DFT results

Within r²SCAN+D3(BJ)-ATM, SnH2Br2 (C2/c) is found to have an electron effective mass m* of 0.50 m0.
Within LDA, the lead cadmium telluride PbCdTe2 (P3m1) is found to have a V/N of 38 Å3/atom.
FeC4O4 (Ibam) (-2% uniaxial strain along [100]) was studied in r²SCAN0, where its theoretical E_gap equals 4.2 eV.
Pt3Mn4 intermetallic (R3) was studied in r2SCAN (remark: not the ground state), where its elastic tensor component C13 equals 88.37 GPa, its elastic tensor component C33 equals 227.5 GPa, its elastic tensor component C44 equals 48.80 GPa, its largest local spin magnetic moment μ_spin equals 4.083 Bohr magnetons, its Voigt-Reuss-Hill Poisson ratio ν_VRH equals 0.326 and its longitudinal acoustic velocity (polycrystalline average) equals 4.119 km/s.
Within r2SCAN, Pb8Te3SeH8 (C2/m) (remark: doubtful: it includes the strain energy of another functional's geometry) is found to have a formation energy of 0.1 eV atom⁻¹.
Within PBEsol, Pd8SbP2 (C2/m) (+0.75% biaxial strain in the (100) plane) is found to have a V/N of 15 Å3/atom.
Within HSE06, the potassium indium sulfide KInS2 (Pna2_1) (-1% biaxial strain in the (100) plane) is found to have a theoretical E_gap of 3.2 eV.
Ru7Ni (Fm-3m) was studied in SevenNet-0 (machine-learned potential), where its formation energy equals 0.1 eV atom⁻¹.
Within r2SCAN, IrPb2 (Fm-3m) is found to have an elastic tensor component C44 of 21.62 GPa, a Voigt-Reuss-Hill Poisson ratio ν_VRH of 0.371, a longitudinal acoustic velocity (polycrystalline average) of 3.112 km/s, a polycrystalline transverse sound velocity of 1.411 km/s and an elastic Debye temperature θD of 163.3 K.
W2TaSe4Te2 (P3m1) was studied in r²SCAN+rVV10, where its V/N equals 23 Å3/atom.
Within PBEsol, kesterite Cu2ZnSiS4 (I-4) is found to have a theoretical E_gap of 1.6 eV. In the lab, Cu2ZnSiS4 (α, orthorhombic) shows a band gap of 3.04 eV.
Within HSE06, CsLaSi2O6 (P4/mmm) is found to have a theoretical E_gap of 3.0 eV.